DFT results

With DFT (r2SCAN), we obtain for SnFeRu2 (Fm-3m, cubic) a K0 of 219 GPa. Calculations on Ge3Se4 (C2/m, monoclinic) with hybrid DFT (HSE06) yield a theoretical bandgap energy of 0.0 eV.